Relaxed structures from a DFT study of Ta on Mg's site in MgZn7Se8 (F-43m)

They can include metastable forms and reference structures, such as a clean host or a free molecule. Learned potentials proposed many of the starting structures, and made any amorphous part.

A periodic cell (Mg7Se64TaZn56, charge +1, atomic moments summing to 1.4 μB), relaxed in r2SCAN:
128
Lattice="-11.4043 0 11.4043 0 11.4043 11.4043 -11.4043 11.4043 0" pbc="T T T"
Zn -2.88 2.882 0.037
Mg -5.702 5.7 0.005
Zn -8.523 8.524 0.035
Ta -11.402 11.401 -0.001
Zn -2.881 0.037 2.881
Zn -5.715 2.864 2.863
Zn -0.036 2.882 2.881
Zn -8.544 5.695 2.861
Zn -2.863 5.716 2.863
Zn -11.37 8.525 2.882
Zn -5.693 8.546 2.862
Zn -8.524 11.372 2.882
Se -4.278 4.277 4.278
Se -7.128 7.127 4.278
Se -9.978 9.979 4.286
Se -12.831 12.831 4.287
Mg -5.701 0.005 5.703
Zn -8.545 2.861 5.694
Zn -2.862 2.864 5.714
Mg -11.4 5.701 5.703
Zn -5.704 5.703 5.705
Mg -0.004 5.7 5.703
Zn -8.545 8.546 5.713
Zn -2.861 8.546 5.693
Zn -14.252 8.559 5.71
Zn -11.405 11.407 5.721
Mg -5.702 11.401 5.703
Zn -8.557 14.254 5.711
Se -7.129 4.276 7.13
Se -4.277 7.128 7.129
Se -12.831 9.978 7.133
Se -9.978 12.831 7.133
Se -9.949 7.161 7.161
Se -7.162 9.948 7.162
Se -15.649 12.861 7.162
Se -12.862 15.648 7.163
Zn -8.524 0.037 8.524
Zn -11.369 2.882 8.526
Zn -5.693 2.861 8.546
Zn -8.545 5.715 8.546
Zn -2.861 5.695 8.545
Zn -5.713 8.546 8.545
Zn -0.034 8.525 8.523
Zn -2.881 11.372 8.524
Zn -14.253 5.713 8.556
Zn -17.1 8.559 8.557
Zn -11.401 8.557 8.556
Zn -14.254 11.411 8.557
Zn -8.556 11.402 8.556
Zn -11.41 14.255 8.557
Zn -5.71 14.254 8.557
Zn -8.557 17.102 8.558
Se -7.16 7.161 9.95
Se -9.945 9.945 9.946
Se -12.862 12.862 9.948
Se -15.647 15.647 9.948
Se -9.979 4.286 9.98
Se -12.831 7.132 9.979
Se -15.678 9.978 9.979
Se -4.285 9.979 9.979
Se -18.524 12.829 9.98
Se -7.132 12.832 9.979
Se -9.978 15.677 9.979
Se -12.83 18.524 9.979
Zn -8.525 2.882 11.369
Zn -11.407 5.722 11.407
Mg -5.701 5.701 11.401
Zn -2.882 8.525 11.37
Zn -14.255 8.558 11.409
Zn -8.555 8.557 11.401
Zn -17.09 11.406 11.406
Mg -11.404 11.403 11.405
Zn -5.721 11.407 11.406
Zn -14.253 14.255 11.401
Zn -8.557 14.255 11.41
Zn -11.405 17.091 11.405
Se -12.832 4.286 12.833
Se -9.978 7.132 12.832
Se -18.525 9.977 12.832
Se -7.132 9.978 12.832
Se -15.677 12.831 12.832
Se -4.286 12.832 12.832
Se -12.831 15.677 12.832
Se -9.978 18.524 12.831
Se -15.649 7.161 12.861
Se -12.864 9.945 12.865
Se -21.359 12.855 12.855
Se -9.947 12.862 12.863
Se -18.57 15.644 12.866
Se -7.163 15.648 12.862
Se -15.645 18.569 12.865
Se -12.858 21.355 12.858
Zn -8.556 5.713 14.253
Zn -11.409 8.558 14.255
Zn -5.71 8.559 14.252
Zn -14.254 11.402 14.254
Zn -8.556 11.411 14.254
Zn -17.1 14.255 14.253
Zn -11.401 14.255 14.253
Zn -14.252 17.103 14.253
Se -15.647 9.948 15.648
Se -18.569 12.866 15.645
Se -7.161 12.861 15.65
Se -21.347 15.644 15.644
Se -9.947 15.647 15.647
Se -12.864 18.569 15.646
Se -15.644 21.348 15.645
Se -12.86 7.161 15.65
Se -9.978 9.978 15.678
Se -12.831 12.831 15.678
Se -15.68 15.681 15.681
Se -18.533 18.533 15.681
Zn -8.557 8.559 17.1
Zn -11.406 11.406 17.09
Zn -14.253 14.255 17.1
Zn -17.107 17.109 17.107
Se -12.831 9.978 18.525
Se -9.979 12.83 18.525
Se -18.534 15.68 18.534
Se -15.68 18.533 18.533
Se -15.644 12.867 18.57
Se -12.866 15.643 18.571
Se -21.348 18.569 18.568
Se -18.569 21.349 18.569
Se -15.643 15.643 21.347
Se -18.567 18.568 21.349
Se -12.853 12.854 21.361
Se -21.354 21.355 21.356

A periodic cell (Mg7Se64TaZn56, atomic moments summing to 1.9 μB), relaxed in r2SCAN:
128
Lattice="-11.4043 0 11.4043 0 11.4043 11.4043 -11.4043 11.4043 0" pbc="T T T"
Zn -5.697 2.865 2.842
Zn -8.541 5.71 2.841
Zn -2.916 0.06 2.917
Zn -11.336 8.483 2.925
Se -4.27 4.281 4.271
Se -7.123 7.135 4.271
Se -9.967 9.99 4.278
Se -12.818 12.84 4.272
Mg -5.727 0.011 5.728
Zn -8.542 2.864 5.686
Zn -2.842 2.865 5.697
Mg -11.393 5.677 5.726
Zn -5.696 5.711 5.697
Zn -14.256 8.555 5.71
Zn -8.542 8.563 5.7
Zn -11.408 11.406 5.705
Se -7.121 4.284 7.122
Se -4.27 7.135 7.124
Se -12.831 9.978 7.129
Se -9.978 12.831 7.127
Se -9.941 7.171 7.152
Se -7.158 9.954 7.16
Se -15.637 12.869 7.151
Se -12.856 15.65 7.16
Zn -11.38 2.862 8.545
Zn -5.687 2.864 8.543
Zn -8.543 5.72 8.544
Zn -2.841 5.711 8.541
Zn -5.698 8.565 8.543
Zn -8.554 0.026 8.554
Zn -14.255 5.705 8.554
Zn -17.109 8.558 8.555
Zn -11.401 8.556 8.551
Zn -14.256 11.411 8.552
Zn -8.553 11.408 8.553
Zn -11.404 14.259 8.554
Se -7.15 7.172 9.942
Se -9.943 9.946 9.944
Se -12.86 12.864 9.946
Se -15.635 15.658 9.939
Se -9.965 4.296 9.966
Se -12.829 7.131 9.975
Se -15.677 9.979 9.975
Se -4.274 9.991 9.969
Se -18.513 12.844 9.966
Se -7.126 12.831 9.979
Se -9.979 15.684 9.979
Se -12.818 18.536 9.968
Zn -2.921 8.485 11.34
Zn -14.21 2.841 11.39
Zn -8.548 2.859 11.382
Mg -17.103 5.705 11.397
Zn -11.397 5.709 11.398
Mg -5.725 5.677 11.394
Zn -19.972 8.6 11.389
Zn -14.253 8.559 11.403
Zn -8.551 8.555 11.401
Zn -17.103 11.414 11.397
Mg -11.402 11.403 11.404
Zn -5.704 11.406 11.408
Zn -14.254 14.26 11.401
Zn -8.554 14.259 11.404
Zn -11.407 17.109 11.407
Ta -11.649 22.569 11.646
Se -12.824 4.284 12.825
Se -9.974 7.132 12.83
Se -18.527 9.985 12.826
Se -7.128 9.979 12.831
Se -21.398 12.818 12.756
Se -15.677 12.835 12.829
Se -4.27 12.839 12.819
Se -12.831 15.682 12.831
Se -9.967 18.535 12.82
Se -15.647 7.163 12.858
Se -12.862 9.948 12.862
Se -9.945 12.864 12.861
Se -18.575 15.641 12.869
Se -7.159 15.65 12.856
Se -15.682 18.532 12.863
Se -13.067 21.129 13.074
Zn -11.39 2.841 14.211
Zn -17.101 8.562 14.248
Zn -19.974 11.422 14.213
Zn -14.25 5.711 14.25
Zn -8.554 5.705 14.255
Zn -11.403 8.559 14.253
Zn -5.71 8.555 14.257
Zn -14.252 11.41 14.252
Zn -8.552 11.411 14.256
Zn -17.109 14.258 14.254
Zn -11.401 14.261 14.254
Zn -14.257 17.104 14.257
Se -12.858 7.162 15.648
Se -15.644 9.95 15.645
Se -18.578 12.858 15.634
Se -7.149 12.869 15.637
Se -21.355 15.635 15.633
Se -9.939 15.658 15.636
Se -9.974 9.979 15.677
Se -12.828 12.835 15.678
Se -15.683 15.675 15.683
Se -18.537 18.531 15.684
Se -12.862 18.531 15.684
Se -15.68 21.351 15.681
Zn -14.249 8.562 17.101
Zn -8.555 8.558 17.108
Mg -17.102 11.412 17.103
Zn -11.397 11.415 17.102
Zn -19.957 14.259 17.1
Zn -14.254 14.258 17.108
Mg -22.801 17.109 17.104
Zn -17.108 17.109 17.108
Se -12.825 9.986 18.527
Se -9.964 12.844 18.512
Se -18.534 15.679 18.535
Se -15.683 18.531 18.538
Se -15.633 12.859 18.578
Se -12.87 15.642 18.574
Se -21.356 18.58 18.578
Se -18.578 21.346 18.578
Zn -11.389 8.6 19.97
Zn -14.212 11.423 19.972
Zn -17.1 14.259 19.957
Zn -19.958 17.117 19.958
Se -12.755 12.821 21.394
Se -15.632 15.635 21.356
Se -18.578 18.58 21.357
Se -21.401 21.455 21.4

A periodic cell (Mg7Se64TaZn56, charge +2, atomic moments summing to 0.7 μB), relaxed in r2SCAN:
128
Lattice="-11.4043 0 11.4043 0 11.4043 11.4043 -11.4043 11.4043 0" pbc="T T T"
Zn -2.912 2.909 0.081
Zn -8.489 8.502 0.08
Zn -2.913 0.084 2.905
Zn -5.727 2.874 2.874
Zn -0.089 2.917 2.909
Zn -8.537 5.683 2.873
Zn -2.87 5.726 2.873
Zn -11.321 8.501 2.911
Zn -5.679 8.535 2.873
Zn -8.495 11.334 2.904
Se -4.279 4.279 4.279
Se -7.127 7.126 4.28
Se -9.977 9.983 4.298
Se -12.829 12.831 4.297
Zn -8.536 2.873 5.682
Zn -2.869 2.873 5.723
Zn -5.704 5.705 5.703
Zn -8.537 8.536 5.723
Zn -2.869 8.535 5.682
Zn -14.254 8.568 5.713
Zn -11.404 11.409 5.74
Zn -8.556 14.251 5.713
Se -7.127 4.279 7.127
Se -4.278 7.126 7.126
Se -12.833 9.98 7.136
Se -9.977 12.835 7.136
Se -9.956 7.159 7.156
Se -7.163 9.951 7.158
Se -15.648 12.86 7.157
Se -12.855 15.651 7.158
Zn -8.494 0.083 8.501
Zn -11.32 2.916 8.498
Zn -5.679 2.874 8.531
Zn -8.535 5.727 8.531
Zn -2.869 5.683 8.532
Zn -5.727 8.534 8.532
Zn -0.086 8.5 8.495
Zn -2.914 11.333 8.503
Zn -14.257 5.72 8.564
Zn -17.092 8.562 8.559
Zn -11.398 8.56 8.554
Zn -14.252 11.417 8.558
Zn -8.558 11.4 8.556
Zn -11.412 14.257 8.559
Zn -5.722 14.257 8.56
Zn -8.557 17.102 8.565
Se -9.946 9.946 9.945
Se -12.861 12.864 9.948
Se -15.646 15.651 9.949
Se -9.979 4.303 9.98
Se -12.834 7.139 9.977
Se -7.161 7.159 9.95
Se -15.672 9.979 9.977
Se -4.311 9.978 9.974
Se -18.502 12.836 9.977
Se -7.142 12.835 9.978
Se -9.978 15.677 9.979
Se -12.834 18.513 9.978
Zn -8.496 2.911 11.325
Zn -2.918 8.503 11.326
Zn -11.405 5.747 11.404
Zn -14.255 8.561 11.414
Zn -8.556 8.56 11.396
Zn -17.068 11.409 11.405
Mg -11.405 11.403 11.405
Zn -5.745 11.408 11.404
Zn -14.251 14.256 11.397
Zn -8.561 14.257 11.414
Mg -17.107 17.105 11.407
Zn -11.406 17.077 11.405
Mg -5.702 17.105 11.403
Ta -11.404 22.798 11.407
Se -12.831 4.302 12.829
Se -9.977 7.139 12.833
Se -18.501 9.978 12.837
Se -7.14 9.979 12.834
Se -21.362 12.821 12.805
Se -15.67 12.835 12.833
Se -4.309 12.834 12.833
Se -12.833 15.677 12.832
Se -9.977 18.513 12.833
Se -12.867 21.39 12.811
Se -15.649 7.159 12.86
Se -12.864 9.947 12.866
Se -9.95 12.865 12.864
Se -18.573 15.639 12.869
Se -7.163 15.651 12.861
Se -15.646 18.577 12.868
Zn -8.554 5.721 14.246
Zn -17.091 14.257 14.25
Zn -14.254 17.101 14.245
Zn -11.413 8.56 14.256
Zn -5.72 8.562 14.251
Zn -14.253 11.401 14.253
Zn -8.559 11.418 14.254
Zn -11.4 14.257 14.252
Se -18.572 12.872 15.636
Se -21.339 15.633 15.629
Se -12.873 18.584 15.632
Se -15.641 21.346 15.635
Se -12.855 7.158 15.654
Se -15.647 9.951 15.652
Se -9.978 9.98 15.676
Se -12.834 12.834 15.675
Se -7.162 12.859 15.653
Se -15.679 15.685 15.683
Se -9.955 15.651 15.652
Se -18.536 18.535 15.684
Zn -8.557 8.568 17.097
Mg -17.107 11.41 17.108
Zn -11.407 11.409 17.071
Zn -14.256 14.251 17.097
Mg -22.795 17.106 17.108
Zn -17.108 17.112 17.107
Mg -11.419 17.106 17.107
Mg -17.106 22.805 17.107
Se -12.834 9.983 18.514
Se -9.981 12.832 18.514
Se -18.536 15.686 18.532
Se -15.68 18.534 18.531
Se -15.643 12.872 18.58
Se -12.876 15.633 18.585
Se -21.342 18.584 18.583
Se -18.573 21.346 18.579
Se -15.641 15.638 21.345
Se -18.569 18.576 21.347
Se -12.852 12.818 21.412
Se -21.35 21.389 21.403

A periodic cell (Mg3Se32TaZn28, charge +3), relaxed in HSE06:
64
Lattice="0 11.4043 0 -11.4043 0 0 0 0 11.4043" pbc="T T T"
Zn -2.939 2.936 0.111
Zn -8.466 8.462 0.11
Se -10.001 1.4 1.403
Se -4.297 1.421 1.42
Se -1.421 4.297 1.42
Se -9.979 7.104 1.42
Se -7.104 9.979 1.42
Se -1.371 10.03 1.37
Se -7.165 4.236 1.451
Se -4.229 7.172 1.458
Zn -2.941 0.114 2.94
Zn -5.708 2.863 2.86
Zn -0.112 2.936 2.938
Zn -8.538 5.693 2.86
Zn -2.863 5.703 2.863
Zn -11.288 8.461 2.938
Zn -5.699 8.537 2.863
Zn -8.465 11.29 2.937
Se -7.168 1.46 4.23
Se -9.942 4.233 4.23
Se -1.459 7.171 4.229
Se -4.231 9.942 4.23
Se -1.421 1.421 4.296
Se -4.274 4.275 4.273
Se -7.126 7.127 4.273
Se -9.979 9.979 4.295
Mg -5.697 0.002 5.696
Zn -8.54 2.861 5.698
Zn -2.86 2.863 5.707
Mg -11.399 5.705 5.695
Zn -5.7 5.7 5.7
Zn -8.537 8.539 5.707
Zn -2.864 8.537 5.698
Zn -11.402 11.402 5.703
Se -9.977 1.423 7.104
Se -7.124 4.276 7.123
Se -4.274 7.127 7.125
Se -1.421 9.98 7.103
Se -4.231 1.46 7.167
Se -1.452 4.236 7.164
Se -9.941 7.17 7.167
Se -7.165 9.948 7.164
Zn -8.47 0.101 8.469
Zn -11.298 2.931 8.468
Zn -5.699 2.861 8.539
Zn -8.539 5.703 8.538
Zn -2.861 5.693 8.537
Zn -5.708 8.539 8.537
Zn -0.111 8.462 8.464
Zn -2.939 11.29 8.464
Se -4.231 4.233 9.941
Se -7.168 7.17 9.94
Se -7.105 1.423 9.976
Se -1.404 1.399 10.001
Se -9.977 4.296 9.976
Se -1.421 7.104 9.978
Se -10.003 9.998 10.002
Se -4.296 9.979 9.978
Zn -8.468 2.932 11.296
Zn -2.938 8.462 11.287
Ta -11.386 0.016 11.386
Zn -11.402 5.696 11.401
Mg -5.696 5.706 11.398
Zn -5.704 11.402 11.401

A periodic cell (Mg3Se32TaZn28, charge +2, net moment 1 μB), relaxed in HSE06:
64
Lattice="0 11.4043 0 -11.4043 0 0 0 0 11.4043" pbc="T T T"
Zn -5.704 11.396 -0.001
Zn -2.913 2.898 0.069
Zn -8.501 8.493 0.066
Se -9.948 1.413 1.409
Se -4.293 1.421 1.426
Se -1.422 4.281 1.42
Se -9.982 7.112 1.42
Se -7.111 9.97 1.424
Se -1.436 10.007 1.389
Se -7.158 4.242 1.452
Se -4.232 7.162 1.457
Zn -2.904 0.064 2.899
Zn -5.709 2.857 2.861
Zn -0.076 2.896 2.903
Zn -8.545 5.692 2.854
Zn -2.859 5.697 2.859
Zn -11.332 8.497 2.898
Zn -5.697 8.533 2.863
Zn -8.5 11.329 2.901
Se -7.165 1.453 4.239
Se -9.946 4.23 4.231
Se -1.455 7.167 4.23
Se -4.233 9.939 4.235
Se -1.421 1.415 4.284
Se -4.272 4.271 4.274
Se -7.128 7.121 4.274
Se -9.981 9.975 4.283
Zn -8.549 2.849 5.7
Zn -2.855 2.851 5.705
Mg -11.399 5.702 5.696
Zn -5.701 5.694 5.7
Zn -8.543 8.539 5.703
Zn -2.859 8.537 5.7
Mg -5.694 11.398 5.694
Zn 0 11.394 5.703
Se -9.981 1.416 7.116
Se -7.129 4.272 7.122
Se -4.272 7.121 7.123
Se -1.421 9.975 7.117
Se -4.237 1.454 7.159
Se -1.45 4.232 7.164
Se -9.945 7.166 7.167
Se -7.158 9.943 7.155
Zn -8.495 0.058 8.497
Zn -11.337 2.892 8.503
Zn -5.7 2.856 8.54
Zn -8.545 5.697 8.543
Zn -2.857 5.691 8.543
Zn -5.708 8.533 8.537
Zn -0.074 8.494 8.503
Zn -2.91 11.327 8.5
Se -4.24 4.239 9.942
Se -7.163 7.157 9.942
Se -7.109 1.422 9.973
Se -1.463 1.407 9.992
Se -9.979 4.281 9.977
Se -1.422 7.111 9.979
Se -9.95 9.987 9.988
Se -4.293 9.969 9.975
Zn -8.494 2.899 11.336
Zn -2.901 8.498 11.334
Ta -11.392 0.011 11.389
Mg -5.694 5.706 11.401
Zn 0 5.693 11.403

A periodic cell (Mg3Se32TaZn28, charge +1, net moment 2 μB), relaxed in HSE06:
64
Lattice="0 11.4043 0 -11.4043 0 0 0 0 11.4043" pbc="T T T"
Zn -2.878 2.874 0.032
Zn -8.528 8.524 0.032
Se -4.279 1.422 1.421
Se -9.95 1.451 1.448
Se -1.422 4.278 1.421
Se -9.978 7.122 1.42
Se -7.122 9.979 1.42
Se -1.438 9.963 1.437
Se -7.156 4.246 1.452
Se -4.238 7.164 1.455
Zn -2.875 0.031 2.873
Zn -5.703 2.852 2.851
Zn -0.033 2.874 2.878
Zn -8.549 5.699 2.852
Zn -2.853 5.7 2.852
Zn -11.37 8.527 2.872
Zn -5.702 8.548 2.852
Zn -8.527 11.368 2.876
Se -7.159 1.456 4.24
Se -9.945 4.243 4.241
Se -1.456 7.164 4.237
Se -4.238 9.945 4.237
Se -1.422 1.422 4.278
Se -4.272 4.275 4.271
Se -7.126 7.128 4.272
Se -9.979 9.978 4.278
Zn -8.55 2.851 5.702
Zn -2.852 2.852 5.702
Mg -11.402 5.707 5.695
Zn -5.7 5.7 5.7
Zn -8.548 8.548 5.702
Zn -2.853 8.548 5.701
Mg -5.696 11.402 5.696
Zn 0 11.4 5.701
Se -9.977 1.423 7.12
Se -7.126 4.275 7.125
Se -4.273 7.128 7.125
Se -1.421 9.979 7.122
Se -4.241 1.456 7.158
Se -1.453 4.246 7.155
Se -9.945 7.161 7.158
Se -7.156 9.948 7.155
Zn -8.524 0.029 8.523
Zn -11.372 2.877 8.522
Zn -5.702 2.851 8.549
Zn -8.549 5.699 8.548
Zn -2.853 5.699 8.548
Zn -5.702 8.548 8.548
Zn -0.032 8.524 8.528
Zn -2.877 11.368 8.527
Se -1.448 1.45 9.95
Se -4.241 4.243 9.944
Se -7.159 7.161 9.944
Se -7.121 1.423 9.976
Se -9.977 4.279 9.976
Se -1.422 7.122 9.977
Se -9.952 9.954 9.951
Se -4.279 9.978 9.977
Ta -11.394 0.008 11.394
Zn -8.523 2.877 11.37
Mg -5.696 5.707 11.401
Zn 0 5.698 11.403
Zn -2.873 8.527 11.369
Zn -5.703 11.4 11.402

A periodic cell (Mg3Se32TaZn28, net moment 3 μB), relaxed in HSE06 with forces of up to 0.16 eV/Å left:
64
Lattice="0 11.4043 0 -11.4043 0 0 0 0 11.4043" pbc="T T T"
Ta -0.197 11.206 0.195
Se -9.975 1.425 1.357
Se -4.269 1.445 1.402
Se -7.159 4.243 1.447
Se -1.417 4.28 1.415
Se -9.956 7.133 1.402
Se -4.265 7.137 1.449
Se -7.12 9.983 1.415
Se -1.635 9.768 1.636
Zn -8.561 0.022 2.811
Zn -11.378 2.838 2.811
Zn -5.697 2.857 2.839
Zn -8.544 5.705 2.839
Zn -2.844 5.697 2.843
Zn -5.703 8.556 2.845
Zn -2.909 0.068 2.909
Zn -11.334 8.493 2.907
Se -7.156 1.456 4.226
Se -9.945 4.245 4.226
Se -1.403 1.445 4.269
Se -4.268 4.274 4.267
Se -7.126 7.131 4.267
Se -1.45 7.137 4.264
Se -9.956 9.997 4.269
Se -4.266 9.951 4.264
Zn -11.398 0.001 5.699
Mg -5.712 0.012 5.712
Zn -8.543 2.858 5.683
Zn -2.84 2.858 5.696
Mg -11.388 5.69 5.711
Zn -5.696 5.703 5.695
Zn -8.541 8.559 5.695
Zn -2.846 8.556 5.701
Se -9.965 1.435 7.101
Se -7.117 4.285 7.116
Se -4.268 7.131 7.124
Se -1.417 9.983 7.118
Se -4.227 1.457 7.156
Se -1.448 4.244 7.158
Se -9.944 7.175 7.156
Se -7.159 9.953 7.158
Zn -8.544 0.027 8.543
Zn -11.374 2.857 8.542
Zn -5.684 2.859 8.543
Zn -8.543 5.717 8.542
Zn -2.841 5.706 8.543
Zn -5.695 8.56 8.541
Zn -2.811 0.023 8.559
Zn -11.378 8.59 8.561
Se -4.227 4.245 9.944
Se -7.156 7.175 9.942
Se -7.102 1.435 9.964
Se -1.357 1.426 9.973
Se -9.966 4.298 9.965
Se -1.403 7.133 9.956
Se -9.976 10.046 9.974
Se -4.268 9.997 9.955
Zn -2.907 8.494 11.335
Zn -5.7 0.001 11.397
Zn -2.812 2.838 11.376
Zn -8.544 2.855 11.373
Zn -11.399 5.701 11.398
Mg -5.712 5.69 11.388
Zn -8.563 8.59 11.376

A periodic cell (Mg3Se32TaZn28, charge -1), relaxed in HSE06:
64
Lattice="0 11.4043 0 -11.4043 0 0 0 0 11.4043" pbc="T T T"
Zn -8.543 2.856 0.002
Mg -5.708 5.706 -0.001
Ta -0.025 11.396 0.026
Se -9.965 1.449 1.412
Se -4.265 1.444 1.41
Se -1.417 4.296 1.422
Se -9.958 7.134 1.411
Se -7.114 9.99 1.422
Se -7.147 4.254 1.465
Se -4.253 7.155 1.457
Se -1.469 9.934 1.458
Zn -8.546 0.044 2.827
Zn -5.69 2.845 2.846
Zn -11.359 2.872 2.829
Zn -8.552 5.712 2.847
Zn -2.84 5.704 2.842
Zn -11.395 8.545 2.846
Zn -5.7 8.572 2.839
Zn -2.852 0.009 2.85
Se -1.456 7.16 4.249
Se -1.406 1.442 4.26
Se -7.143 1.466 4.256
Se -9.938 4.271 4.262
Se -4.266 4.282 4.267
Se -7.117 7.138 4.264
Se -9.965 9.991 4.261
Se -4.247 9.956 4.25
Zn -11.397 0.005 5.693
Mg -5.706 0.003 5.704
Zn -2.842 2.843 5.685
Zn -8.548 2.861 5.707
Zn -5.692 5.709 5.691
Mg -0.001 5.709 5.706
Zn -8.556 8.559 5.683
Zn -2.835 8.573 5.706
Se -9.967 1.434 7.118
Se -4.253 1.466 7.141
Se -1.462 4.249 7.146
Se -7.119 4.291 7.117
Se -4.263 7.138 7.116
Se -9.939 7.158 7.141
Se -7.155 9.939 7.15
Se -1.418 9.991 7.12
Zn -5.701 2.862 8.545
Zn -8.549 5.708 8.546
Zn -5.692 8.555 8.55
Zn -2.834 0.039 8.551
Zn -0.007 2.849 8.551
Zn -2.844 5.711 8.55
Zn -11.363 8.581 8.553
Zn -8.553 11.39 8.558
Se -4.259 4.272 9.937
Se -7.143 7.153 9.938
Se -7.112 1.435 9.965
Se -1.421 1.443 9.975
Se -9.967 4.288 9.964
Se -1.412 7.132 9.959
Se -9.977 9.999 9.983
Se -4.271 9.986 9.961
Zn -5.693 0.006 11.397
Zn -2.831 2.875 11.366
Zn -11.395 5.708 11.396
Zn -2.856 8.54 11.39
Zn -8.544 8.581 11.364

A periodic cell (Mg3Se32TaZn28, charge -3), relaxed in HSE06 with forces of up to 0.14 eV/Å left:
64
Lattice="0 11.4043 0 -11.4043 0 0 0 0 11.4043" pbc="T T T"
Zn -2.841 8.582 0.053
Zn -2.102 2.15 0.804
Se -7.274 4.191 1.344
Se -1.371 10.123 1.284
Se -9.971 7.187 1.409
Se -4.279 7.162 1.442
Se -7.115 10.014 1.405
Se -4.357 1.442 1.513
Se -1.365 4.401 1.536
Se -10.163 1.301 1.556
Zn -0.014 8.68 2.731
Zn -8.547 0.02 2.822
Zn -5.778 3.012 2.794
Zn -8.492 5.689 2.753
Zn -5.696 8.585 2.833
Zn -2.823 11.384 2.817
Zn -11.365 2.919 2.938
Zn -2.882 5.759 2.88
Se -7.167 1.508 4.194
Se -7.135 7.16 4.236
Se -1.446 7.268 4.17
Se -9.973 9.996 4.249
Se -4.26 9.98 4.246
Se -1.469 1.472 4.288
Se -4.286 4.314 4.274
Se -9.919 4.354 4.277
Zn -0.027 0.021 5.659
Mg -5.674 0.127 5.693
Zn -8.521 2.914 5.666
Zn -5.709 5.743 5.678
Mg -0.078 5.768 5.692
Zn -8.562 8.568 5.664
Zn -2.876 8.56 5.68
Zn -2.905 2.894 5.819
Se -9.866 1.364 6.996
Se -7.125 4.327 7.109
Se -1.408 4.269 7.142
Se -4.266 7.139 7.108
Se -9.937 7.186 7.126
Se -7.107 9.937 7.073
Se -1.37 9.911 7.052
Se -4.232 1.437 7.206
Zn -5.61 2.925 8.527
Zn -2.879 5.599 8.544
Zn -8.513 5.774 8.532
Zn -5.678 8.562 8.523
Zn -8.503 11.325 8.523
Zn -11.348 8.568 8.591
Zn -10.889 2.415 8.938
Zn -2.046 10.713 9.292
Se -1.834 1.96 9.56
Se -7.121 1.413 9.916
Se -7.171 7.257 9.949
Se -4.261 4.271 10.003
Se -9.901 4.447 9.987
Se -1.456 7.158 9.959
Se -4.308 9.954 9.998
Se -10.042 10.095 10.012
Zn -9.314 2.07 10.83
Ta -0.405 0.62 10.888
Zn -5.683 0.058 11.382
Mg -5.776 5.668 11.388
Zn -0.006 5.748 11.376
Zn -8.61 8.653 11.375

A periodic cell (Mg3Se32TaZn28, charge -2, net moment 1 μB), relaxed in HSE06 with forces of up to 0.23 eV/Å left:
64
Lattice="0 11.4043 0 -11.4043 0 0 0 0 11.4043" pbc="T T T"
Mg -5.831 5.744 0.098
Zn -2.836 8.61 0.058
Zn -3.017 3.097 0.214
Se -1.328 10.117 1.304
Se -7.258 4.161 1.377
Se -9.945 7.185 1.432
Se -7.095 10.014 1.417
Se -10.106 1.283 1.527
Se -4.317 1.473 1.486
Se -1.387 4.368 1.489
Se -4.23 7.172 1.475
Zn -2.769 0.033 2.805
Zn -5.769 2.987 2.842
Zn -8.478 5.663 2.783
Zn -11.386 8.658 2.781
Zn -8.524 0.01 2.852
Zn -0.006 2.83 2.884
Zn -2.846 5.745 2.908
Zn -5.677 8.588 2.853
Se -7.14 1.483 4.233
Se -9.951 4.285 4.225
Se -7.099 7.135 4.248
Se -1.406 7.215 4.208
Se -4.207 10 4.211
Se -1.457 1.463 4.322
Se -4.238 4.288 4.306
Se -9.941 9.984 4.27
Zn -11.392 0.009 5.666
Mg -5.621 0.103 5.713
Zn -8.546 2.883 5.664
Zn -5.68 5.714 5.692
Mg -0.042 5.684 5.716
Zn -8.522 8.546 5.671
Zn -2.86 8.541 5.661
Zn -2.889 2.857 5.858
Se -9.907 1.388 7.044
Se -1.343 9.877 7.02
Se -7.115 4.299 7.11
Se -9.897 7.131 7.107
Se -4.228 7.109 7.126
Se -7.073 9.921 7.08
Se -1.349 4.179 7.243
Se -4.189 1.402 7.257
Zn -5.664 2.836 8.501
Zn -8.494 5.739 8.549
Zn -11.299 8.535 8.53
Zn -5.647 8.554 8.546
Zn -8.486 11.328 8.49
Zn -2.781 5.651 8.565
Zn -11.121 2.595 8.836
Zn -1.961 10.637 9.274
Se -1.931 1.861 9.797
Se -7.129 1.406 9.923
Se -9.904 4.434 10.01
Se -4.35 4.372 9.98
Se -7.162 7.247 9.951
Se -1.417 7.186 9.976
Se -4.276 9.97 9.993
Se -10.011 10.064 9.969
Zn -9.411 2.026 10.68
Ta -0.317 0.513 10.93
Zn -5.685 0.049 11.38
Zn -11.379 5.776 11.399
Zn -8.592 8.659 11.383
